Simulation summary

near-interface Si vacancy in HfSiO4/Si(001), 1.8 Å into the Si from interface 1, the upper (001) face of Si against HfSiO4, at a site bonded to 4 Si | hybrid DFT (HSE06) (remark: one site in one model; the defect moves or rebonds away from this site; includes a wider rearrangement of the stack; not converged with the cell's size; this method missed its lab check) | E(0/-2) − E_V, with E_V of Si 0.88 eV | (0/-2) charge transition level below the CBM of Si 0.24 eV | Fermi level above the amorphous HfSiO4 VBM at which charge states 0 and -2 have equal formation energy 3.66 eV | separation between the amorphous HfSiO4 conduction-band edge and the 0/-2 trap level, E_C − E_t 2.24 eV
V_Si near the SiO2/Si(001) interface, model 2, 2.7 Å into the Si from interface 1 | TASK (remark: one site in one model; one charge is only metastable; includes a wider rearrangement of the stack; the same calculation in HSE06 missed its lab check) | E(+1/0) − E_V, with E_V of Si -0.12 eV | E(-1/-2) − E_V, with E_V of Si 1.05 eV
W_Si near the Si4O5N2/Si(001) interface, 1.4 Å into the amorphous Si4O5N2 from interface 2, at a site bonded to 1 N + 3 O | hybrid DFT (HSE06) (remark: one site in one model; this method missed its lab check) | E(+1/0) − E_V, with E_V of Si 0.65 eV | (+1/0) charge transition level below the CBM of Si 0.48 eV | Fermi level above the amorphous Si4O5N2 VBM at which charge states +1 and 0 have equal formation energy 2.91 eV | separation between the amorphous Si4O5N2 conduction-band edge and the +1/0 trap level, E_C − E_t 3.10 eV
interstitial H atom near the interface of a HfO2 layer on Si(001), 7.9 Å into the Si from interface 2, the lower (001) face of Si against HfO2, bonded to 2 Si at charge +1, bonded to 1 Si at charge -1 | hybrid DFT (HSE06) (remark: one site in one model; a metastable level; its depth differs with its charge; this method missed its lab check) | E(0/-1) − E_V, with E_V of Si 0.73 eV | (0/-1) charge transition level below the CBM of Si 0.40 eV | Fermi level above the amorphous HfO2 VBM at which charge states 0 and -1 have equal formation energy 3.50 eV | separation between the amorphous HfO2 conduction-band edge and the 0/-1 trap level, E_C − E_t 2.05 eV
interstitial H atom near the interface of a Si3N4 layer on Si(111), 4.1 Å into the Si from interface 2, bonded to 2 Si at charge +1, bonded to 1 Si at charge -1 | hybrid DFT (HSE06) (remark: one site in one model; this method missed its lab check) | E(+1/0) − E_V, with E_V of Si 0.86 eV | (+1/0) charge transition level below the CBM of Si 0.27 eV | Fermi level above the amorphous Si3N4 VBM at which charge states +1 and 0 have equal formation energy 2.20 eV | separation between the amorphous Si3N4 conduction-band edge and the +1/0 trap level, E_C − E_t 2.24 eV
interstitial H near the interface of Si2N2O on Si(001), 2.7 Å into the Si from interface 1, bonded to 1 N at charge +1, bonded to 1 Si at charge -1 | DFT (r2SCAN) (remark: one site in one model; a metastable level in HSE06; the same calculation in HSE06 missed its lab check) | E(0/-1) − E_V, with E_V of Si 0.47 eV
O vacancy near the interface of ZrO2/SiO2 on the (001) surface of Si, 1.7 Å into the amorphous SiO2 from interface 3, the second interface of SiO2 with ZrO2, at a site bonded to 2 Si | HISS (remark: one site in one model; a metastable level in HSE06; includes a wider rearrangement of the stack; not converged with the cell's size; the same calculation in HSE06 missed its lab check) | E(+2/+1) − E_V, with E_V of Si 1.36 eV